DFT results

Calculations on zincblende InBi with WC (remark: doubtful) yield a DOS within ~0.2 eV of E$_F$ of 0.089 states/eV per atom.
Calculations on O substituting for N in TaWN2 (P-6m2) (1 in 18) with PBEsol yield a ΔE$_{sub}$ of -0.07 eV.
With PBE, we obtain for a N substitutional on O (N$_\text{O}$) (next to 3 Cd and 1 Zn) in ordered Cd$_{0.5}$Zn$_{0.5}$O (R3m) (1 of 14 replaced) a unit-cell edge length a of 3.420 Å, a lattice parameter c of 17.31 Å, an average distance from the dopant site to its 4 nearest neighbors of 2.120 Å and a relative change in volume per atom of 0.045 %.
With PBE, we obtain for zinc-blende CdTe (F-43m) a unit-cell edge length a of 6.619 Å, a D$_{calc}$ of 5.497 g cm⁻³, an average nearest-neighbor distance of 2.866 Å and a mean bond length at the Cd site for 4-fold coordination of 2.866 Å. As measured, it has a = 6.48 Å (zincblende, 300 K) and a density of 5.85 g/cm³ (cubic).
Calculations on an Al substitutional on Sn (Al$_\text{Sn}$) (next to 6 Ag and 3 Sc) in ScAgSn (P31m) (1 of 9 replaced) with r2SCAN+SOC yield a DOS within ~0.4 eV of E$_F$ of 0.294 states/eV per atom.
Calculations on InScAlN$_3$ (Cm) with PBE yield a m$_h$* (harmonic average over directions) of 0.665 m_e.
Calculations on ZnCd3Ge2Si2O12 (P1) with MACE-MPA-0 (machine-learned potential) yield an E$_{form}$ of -1.76 eV per atom.
Calculations on the (001) surface of Ta2NbGe3Si3 (C2) (13.4 Å film) with PBE yield a calculated energy gap of 0.00 eV.